DFT-r2SCAN run on Ti2CoIr2CuGa2 (P-4m2) finished: density of electronic states g(E) within roughly 0.2 eV on either side of the Fermi level = 0.539 states/eV per atom, electron spin polarization in an energy window around E_F = 34.34 %, largest local magnetic moment (spin contribution) = 1.496 Bohr magnetons
PBEsol+DMFT run on MnAg2AuS4 (I-42m), -0.5% biaxial strain in the (001) plane finished: largest local d moment surviving at long times in the paramagnet = 2.806 Bohr magnetons, maximum equal-time d-shell moment = 3.216 Bohr magnetons